Within r2SCAN, Gd3OSF5 in Pm is found to have a mean Bader charge (Gd) of 2.24 e, a mean Bader charge (O) of -1.36 e, a mean Bader charge (S) of -1.32 e and a mean Bader charge (F) of -0.81 e.

La8C3NCl4 in R-3m was studied in r2SCAN, where its permittivity at 633 nm (ε1) equals 1.1 and its permittivity at 633 nm (ε2) equals 4.3.

monoclinic C4H14Cl2N2O in C2/c was studied in r2SCAN+rVV10, where its mean electron effective mass equals 0.75 electron masses.

Within r2SCAN+rVV10 shifted to the HSE06 gap, monoclinic Sc2Br2Cl in C2/m is found to have a theoretical onset above band gap of 0.16 eV, an onset of direct absorption at 10 per μm of 1.47 eV, a direct absorption at 589 nm of 25 per μm and an efficiency of an ideal solar cell 0.5 μm thick by direct absorption of 28.0 %.